thorium(111)/gadolinium oxide (110) interface; r2SCAN+rVV10 (remark: this method failed a lab check: work of separation); work of separation 1.57 J/m²
crystalline Hf3Zr/amorphous hafnium silicate stack, with 4.5 O/nm² at the interface; r2SCAN with HSE06 band edges (remark: a learned potential made the glass; doubtful); p-type barrier height 4.814 eV
tin telluride (110)/cadmium telluride (110) stack; r2SCAN+rVV10 with dielectric-dependent hybrid r2SCAN band edges (remark: this method missed its lab check); valence band step from CdTe to SnTe 1.12 eV; conduction band step from CdTe to SnTe -0.29 eV
3C-SiC(100)/Ir2Si interface; r2SCAN with HSE06 band edges (remark: this method failed its lab check); n-type barrier height 0.70 eV; p-type barrier height 1.52 eV